Calculated properties

The reaction Ru(chd)(CO)3 → Ru(chd)(CO)2* + CO* (Ru(chd)(CO)3 = tricarbonyl(1,3-cyclohexadiene)ruthenium) at a full inhibitor layer of acetylacetone (enol) (bound by Hacac → C5H7O2* + ½ H2; 2.5 per nm²) on bare Ru(0001) (1.57 nm² cell) was studied in optB88-vdW//r²SCAN+rVV10 (remark: not checked against measurements; the inhibitors move aside, over an unknown barrier), where its reaction energy (from the separated reactants to the adsorbed products) equals -1.64 eV.